{"compound": "a-Ga-Zn-O (cation ratio Ga:Zn = 1:5)", "system": "Zn atom (bonded to 3 O; to 4 O without the defect; 1.63 Å from the defect) at an O vacancy (charge 0; the missing O was bonded to 1 Ga and 3 Zn; nearest metals Zn at 1.5 Å, Zn at 1.6 Å, Zn at 1.6 Å, Ga at 2.6 Å and Zn at 3.2 Å)", "method": "r²SCAN", "remark": "such values missed their lab check; a learned potential made the glass", "⁶⁷Zn quadrupole coupling C_Q (eQV_zz/h) [MHz]": 19.3, "asymmetry parameter of the nuclear quadrupole interaction": 0.14}
{"compound": "a-InGaZnO (In:Ga:Zn = 2:1:2)", "system": "Zn atom (bonded to 4 O; 3.52 Å from the defect) at an O vacancy holding one H (charge -1; as H on metal; the missing O was bonded to 2 In and 2 Zn; nearest metals In at 2.0 Å, Zn at 2.0 Å, In at 2.1 Å, Zn at 2.3 Å and Ga at 3.4 Å)", "method": "HSE06 on r2SCAN geometries", "remark": "such values missed their lab check; a learned potential made the glass; it may ionize in a larger cell; metals trap two of the electrons, and in HSE06 such forms are almost never as stable as charge +1", "⁶⁷Zn quadrupole coupling C_Q (eQV_zz/h) [MHz]": 23.0}
{"compound": "a-InGaZnO (In:Ga:Zn = 2:1:3)", "system": "Zn atom (neighbours O at 1.90, 1.92 and 1.97 Å; H at 1.76 Å; nearest metal Zn at 2.87 Å; 1.76 Å from the defect) at an O vacancy holding one H (charge +1; as H on metal; the missing O was bonded to 2 In and 2 Zn; nearest metals Zn at 1.8 Å, In at 2.0 Å, In at 2.5 Å, Zn at 2.7 Å and In at 3.5 Å)", "method": "HSE06 on r2SCAN geometries", "remark": "such values missed their lab check; a learned potential made the glass", "⁶⁷Zn quadrupole coupling C_Q (eQV_zz/h) [MHz]": -27.3, "asymmetry parameter of the nuclear quadrupole interaction": 0.74}
{"compound": "a-InGaZnO (In:Ga:Zn = 5:1:6)", "system": "Zn atom (bonded to 5 O; 3.98 Å from the defect) at an O vacancy holding one H (charge +1; as H on metal; the missing O was bonded to 4 Zn; nearest metals Zn at 1.9 Å, Zn at 1.9 Å, Zn at 1.9 Å, Zn at 2.2 Å and Ga at 3.4 Å)", "method": "HSE06 on r2SCAN geometries", "remark": "such values missed their lab check; a learned potential made the glass", "⁶⁷Zn quadrupole coupling C_Q (eQV_zz/h) [MHz]": 18.5}
{"compound": "a-InGaZnO (In:Ga:Zn = 1:4:1)", "system": "Zn atom (with a share of the trapped electrons; neighbours O at 1.95, 1.98 and 2.02 Å; nearest metal In at 2.63 Å; 2.2 Å from the defect) at an O vacancy holding one H (charge -1; as H on metal; the missing O was bonded to 1 In, 1 Ga and 1 Zn; nearest metals Ga at 1.7 Å, In at 2.0 Å, Zn at 2.2 Å, Ga at 3.2 Å and Ga at 3.7 Å)", "method": "r²SCAN", "remark": "such values missed their lab check; a learned potential made the glass; metals trap two of the electrons, and in HSE06 such forms are almost never as stable as charge +1; the sign means little, as η is near 1", "⁶⁷Zn quadrupole coupling C_Q (eQV_zz/h) [MHz]": 25.0, "asymmetry parameter of the nuclear quadrupole interaction": 0.93}
{"compound": "a-In-Zn-O (cation ratio In:Zn = 1:5)", "system": "Zn atom (bonded to 4 O at 1.92 to 2.07 Å), no defects, quench #4", "method": "LAK on r2SCAN geometries", "remark": "such values missed their lab check; a learned potential made the glass", "⁶⁷Zn quadrupole coupling C_Q (eQV_zz/h) [MHz]": 16.6}
{"compound": "a-Ga-Zn-O (cation ratio Ga:Zn = 1:1)", "system": "Zn atom (bonded to 4 O at 1.90 to 2.04 Å) (the lower in coupling of 2 such), no defects, quench #8", "method": "r2SCAN with semicore states", "remark": "such values missed their lab check; a learned potential made the glass", "⁶⁷Zn quadrupole coupling C_Q (eQV_zz/h) [MHz]": -22.9}
{"compound": "amorphous In-Ga-Zn oxide (In:Ga:Zn = 5:1:3)", "system": "Zn atom (neighbours O at 1.87, 1.94, 2.05 and 2.14 Å; nearest metal Zn at 2.78 Å; 2.74 Å from the defect) at an O vacancy (charge +2; the missing O was bonded to 2 In and 2 Zn; nearest metals In at 2.3 Å, In at 2.5 Å, Zn at 2.5 Å, Zn at 2.7 Å and Zn at 2.8 Å)", "method": "LAK on r2SCAN geometries", "remark": "such values missed their lab check; a learned potential made the glass; includes a lasting rearrangement of the glass; the sign means little, as η is near 1", "⁶⁷Zn quadrupole coupling C_Q (eQV_zz/h) [MHz]": -31.8, "asymmetry parameter of the nuclear quadrupole interaction": 0.94}
{"compound": "a-In-Zn-O (cation ratio In:Zn = 1:3)", "system": "Zn atom (bonded to 4 O at 1.93 to 2.06 Å), no defects, quench #5", "method": "r2SCAN with semicore states", "remark": "such values missed their lab check; a learned potential made the glass", "⁶⁷Zn quadrupole coupling C_Q (eQV_zz/h) [MHz]": 30.2}
{"compound": "amorphous In-Zn oxide (In:Zn = 1:2)", "system": "Zn atom (bonded to 4 O at 1.91 to 2.06 Å), defect-free, quenched sample 4", "method": "r2SCAN with semicore states", "remark": "such values missed their lab check; a learned potential made the glass", "⁶⁷Zn quadrupole coupling C_Q (eQV_zz/h) [MHz]": 25.0}
{"compound": "amorphous Ga-Zn oxide (Ga:Zn = 1:2)", "system": "Zn atom (bonded to 4 O at 1.87 to 2.03 Å), defect-free, quenched sample 3", "method": "r2SCAN with semicore states", "remark": "such values missed their lab check; a learned potential made the glass; the sign means little, as η is near 1", "⁶⁷Zn quadrupole coupling C_Q (eQV_zz/h) [MHz]": -16.5}
{"compound": "amorphous In-Zn oxide (In:Zn = 1:1)", "system": "Zn atom (bonded to 5 O; 2.56 Å from the defect) at interstitial H (charge +1; as a hydroxyl; nearest metals Zn at 2.3 Å, Zn at 2.3 Å, Zn at 2.6 Å, In at 2.6 Å and In at 2.8 Å)", "method": "HSE06 on r2SCAN geometries", "remark": "such values missed their lab check; a learned potential made the glass", "⁶⁷Zn quadrupole coupling C_Q (eQV_zz/h) [MHz]": 23.7}
{"compound": "amorphous In-Ga-Zn oxide (In:Ga:Zn = 1:2:1)", "system": "Zn atom (bonded to 4 O at 1.93 to 2.03 Å), defect-free, quenched sample 7", "method": "LAK on r2SCAN geometries", "remark": "such values missed their lab check; a learned potential made the glass", "⁶⁷Zn quadrupole coupling C_Q (eQV_zz/h) [MHz]": 17.3}
{"compound": "a-Ga-Zn-O (cation ratio Ga:Zn = 2:1)", "system": "Zn atom (bonded to 5 O; to 4 O without the defect; 2.46 Å from the defect) at an O vacancy (charge +2; the missing O was bonded to 2 Ga and 1 Zn; nearest metals Ga at 2.0 Å, Ga at 2.3 Å, Zn at 2.5 Å, Ga at 3.1 Å and Ga at 3.4 Å)", "method": "LAK on r2SCAN geometries", "remark": "such values missed their lab check; a learned potential made the glass; includes a lasting rearrangement of the glass", "⁶⁷Zn quadrupole coupling C_Q (eQV_zz/h) [MHz]": -25.4}
{"compound": "a-In-Zn-O (cation ratio In:Zn = 2:1)", "system": "Zn atom (neighbours O at 1.91, 1.92, 1.93 and 2.16 Å; nearest metal Zn at 2.71 Å; 2.91 Å from the defect) at an O vacancy (charge +2; the missing O was bonded to 3 In and 1 Zn; nearest metals In at 2.3 Å, In at 2.5 Å, In at 2.6 Å, In at 2.8 Å and Zn at 2.9 Å)", "method": "r²SCAN", "remark": "such values missed their lab check; a learned potential made the glass; includes a lasting rearrangement of the glass", "⁶⁷Zn quadrupole coupling C_Q (eQV_zz/h) [MHz]": 26.3, "asymmetry parameter of the nuclear quadrupole interaction": 0.45}
{"compound": "a-InGaZnO (In:Ga:Zn = 4:1:1)", "system": "Zn atom (bonded to 4 O at 1.91 to 2.10 Å), no defects, quench #6", "method": "r2SCAN with semicore states", "remark": "such values missed their lab check; a learned potential made the glass; the sign means little, as η is near 1", "⁶⁷Zn quadrupole coupling C_Q (eQV_zz/h) [MHz]": 25.4}